dried amorphous SiO2, with strained, exposed Si and 1.4 free OH per nm², C atom (in C9H24N3Zr; bonded to 2 H, N and C; C-N 1.45 Å, C-C 1.53 Å; one of 2 alike) of reacted Zr(NEtMe)4 (split into C9H24N3Zr (on O and Si) and C3H8N (on Si)), coverage 0.69 per nm² | r2SCAN ΔSCF on r2SCAN+rVV10 geometries (remark: its lab check passed, but had no case like this; one small patch, and a learned potential made the glass; the surface is metastable, as it has a lower form; other products may be lower) | C 1s binding energy (referenced to the vacuum level of the adsorbate-free surface, calibrated to one measured line) 291.18 eV